Simulation summary

compound & symmetry & functional & remark & result \\
\hline
B$_{2}$FeO$_{6}$Y & #148 & PET-OMat-S (machine-learned potential) & not the ground state & B$_{0}$ 149 GPa \\
YSF (yttrium fluorosulfide) & #187 & r2SCAN & - & lowest ω$_{opt}$(Γ) (< 0 if imaginary) 153.2 cm⁻¹; average lattice thermal conductivity at room temperature 7.734 W/m-K; κ$_{L}$ (⊥ c, 300 K) 7.579 W/m-K; c-axis component of the lattice thermal conductivity tensor at room temperature 8.045 W/m-K; orientation-averaged phonon thermal conductivity at room temperature for isotopically pure material 7.745 W/m-K \\